At the HSE level, O interstitial in a TiN(001)/amorphous Al$_2$O$_3$/TiN(001) stack with 5.2 additional O per nm² (3.2 Å deep in the electrode from interface 1, areal density 8.6×10¹³ cm⁻²) (remark: one site in one model) shows an atoms-in-molecules (AIM) net charge on the oxygen atom of -1.21 e. According to LDA, a bilayer of H-WSTe (S-W-Te from the bottom) on WSe2 in AbA CbC stacking (sites lettered from the bottom, anions in capitals, strained to a common lattice) (remark: not checked against measurements) has an energy relative to AbA BaB stacking of 20.73 meV per unit cell, a spacing of the atomic planes bounding the van der Waals gap of 3.011 angstrom, an out-of-plane potential difference (top minus bottom, in vacuum) of 1271.7 mV, an interlayer shear mode frequency in the rigid-layer approximation of 13.0 cm-1 and an interlayer breathing frequency ω$_{LB}$ in the rigid-layer model of 22.8 cm-1. At the CCSD(T)//ωB97X-D3(BJ) level, the gas-phase dissociative electron attachment e⁻ + GaMe(NH3) → Ga(NH3)⁻ (as loosely held pieces) + CH3 (remark: not checked against measurements) shows a 0 K thermochemical limit for the reaction of 2.52 eV. According to CCSD(T)//ωB97X-D3(BJ), gaseous MoBr (name: molybdenum monobromide) (remark: not checked against measurements) has a vertical electron affinity of 1.17 eV, an adiabatic electron affinity of 1.36 eV and a vertical detachment energy (VDE) of the anion of 1.51 eV. At the r2SCAN+rVV10 level, the band of the O-H stretch of OH bonded to three Mg (6 modes per cell) at the reacting site before the step O-H* + MoO2Cl2 → O-MoO2Cl* + HCl on hydroxylated MgO(111), with 13.1 bridging OH per nm² (0.9 nm² cell) (remark: such values missed their lab check in r2SCAN+rVV10) shows a lowest harmonic normal-mode frequency within the band of 3899 cm-1 and a harmonic wavenumber of the highest mode in the band of 3904 cm-1. At the ωB97X-D3(BJ) level, gaseous PbMe4⁻ (doublet, anion of: tetramethyllead) (remark: the ion is at best metastable) shows a Hirshfeld charge q(Pb) of 0.21 e, a least positive q$_{Hirshfeld}$ on one Me ligand of -0.31 e, a most positive Hirshfeld charge of an individual coordinated methyl group of -0.29 e, an integrated spin density on the Pb atom (Hirshfeld partitioning) of 0.32, a minimum stockholder (Hirshfeld) spin population summed over the atoms of one methyl ligand of 0.00 and a highest Hirshfeld spin population on one methyl ligand of 0.34. At the r2SCAN+rVV10 level, the reaction [CO2]H* + RuO4 → [CO2]ORuO2(OH)* at a full inhibitor layer of HCOOH (bound by HCOOH → CHO2* + ½ H2; 5.6 per nm²) on pristine (100) surface of TiN (in-plane cell area 1.78 nm²) (remark: its electronic state is in doubt) shows a length of the reacting H–O bond in the transition-state structure of 1.38 angstrom, a length of the reacting C–O bond in the transition-state structure of 1.41 angstrom and a length of the reacting C–H bond in the transition-state structure of 1.27 angstrom. According to RPBE//r2SCAN+rVV10, an inhibitor layer of (3-aminopropyl)triethoxysilane (bound by APTES → SiC7H18NO2* + C2H5O*) on clean W(110) surface (in-plane cell area 1.48 nm²) (remark: r2SCAN+rVV10 missed its lab check on layers' densities and losses) has a θ$_{sat}$, until sites run out or further molecules gain over 2.2 eV less than the first of 0.7 molecules per nm². According to DD-PBE0, chlorine incorporated in place of oxygen in an amorphous Ga-Zn-O network (Ga-to-Zn ratio of 1 to 1) (O site originally coordinated by two Ga at 1.83 and 1.84 Å and one Zn at 1.98 Å) (remark: a learned potential made the glass; not checked against measurements; one site in one model) has a reaction energy E$_r$ for occupying the vacant O site from ½Cl$_2$ (charge state going from 0 to +1, electron chemical potential at the CBM, negative if downhill) of -0.76 eV and a reaction energy E$_r$ for occupying the vacant O site from ½Cl$_2$ (charge state going from +2 to +1, electron chemical potential at the CBM, negative if downhill) of -3.79 eV. According to optB88-vdW//PBE0-D3(BJ), the gas-phase reaction Si(CH3)3(OC(CF3)(CHC(CF3)(O))) → Si(CH2)(CH3)(OC(CF3)(CHC(CF3)(O))) + CH4 (remark: not checked against measurements) has an enthalpy change for the reaction at 298 K of 110.2 kJ mol⁻¹. According to HSE, Rh substituting for Zr in baddeleyite (zirconium(IV) oxide) (spin state with total moment 1 μB for defect charge -4 and 0 μB for defect charge -5, metastable form of the defect at charge -4) (remark: one charge is never the lowest (negative U); it has rearranged away from the named sites; such values missed their lab check) has a Franck–Condon energy E$_{FC}$ in final charge state -4, from the ground-state geometry of initial charge state -5 of 1.01 eV and a Franck–Condon energy E$_{FC}$ in final charge state -5, from the ground-state geometry of initial charge state -4 of 1.75 eV. According to RPBE//r2SCAN+rVV10, the etch step (*O)2Si(OH)2 + HF(g) + HF(g) → (*O)SiF(OH)2 + *OH + HF(g) (HF breaking the Si-O back bond, with a second HF as the proton's relay) on α-quartz SiO2(0001) with 9.7 geminal silanols per nm² (1.44 nm² cell) (remark: not checked against measurements) has a combined adsorption energy of the two reactant molecules before reaction (negative = exothermic) of -0.60 eV, a ΔE$_r$ from isolated reactants to desorbed products of 0.70 eV, a ΔE$_{rxn}$ (separated reactants → separated products, most favourable site found) of 0.07 eV and a reaction energy to the adsorbed products, referenced to the separated reactants, excluding desorption of 0.69 eV.